DFT results

crystal & symmetry & method & result \\
\hline
HfVSi2O7 & C2 & r2SCAN+U & V quadrupolar coupling magnitude 3.33 MHz; V NQR frequency ν_NQR (highest line) 0.713 MHz; Vzz(Si) 1.81 ×10²¹ V/m²; Si quadrupolar asymmetry parameter ηQ 0.42 \\
Ca₂YbNbO₆ & Pc, monoclinic & r2SCAN & magnetic moment on the ytterbium atom 0.93 μB \\
ZrSiSb & P4/nmm & r2SCAN & ε′(633 nm) 15; imaginary relative permittivity (2nk) at 633 nm 15 \\
Mg₈Ag₂Ga & Immm, orthorhombic & r2SCAN & imaginary dielectric function ε2 (interband only) at 0.5 eV 73; imaginary dielectric function ε2 (interband only) at 0.75 eV 48; imaginary dielectric function ε2 (interband only) at 1 eV 27; imaginary dielectric function ε2 (interband only) at 1.25 eV 30; imaginary dielectric function ε2 (interband only) at 1.5 eV 42; imaginary dielectric function ε2 (interband only) at 2 eV 30 \\
Sr₂AgBi & P4/mmm, tetragonal & HSE06 & computed fundamental gap including spin–orbit effects 0.00 eV \\
Yb₂Cd(BO₃)₂ & C2/m, monoclinic & r2SCAN & volume-normalised absorption cross-section of a small spherical particle in water over 400–700 nm 5.0 μm²/μm³; volume-normalised absorption cross-section of a small spherical particle in water over 700–1350 nm 6.3 μm²/μm³ \\
SrPdAgSb₂ & I4̄m2, tetragonal & r2SCAN+rVV10 & dNN(Ag–Sb) 2.73 Å; dNN(Pd–Sb) 2.73 Å; dNN(Sr–Sb) 3.55 Å \\
C₃H₅NS₂ & P1̄, triclinic & r2SCAN+rVV10 & average Bader charge of C 0.14 e; average Bader charge of H 0.15 e; average Bader charge of N -1.29 e; average Bader charge of S 0.06 e \\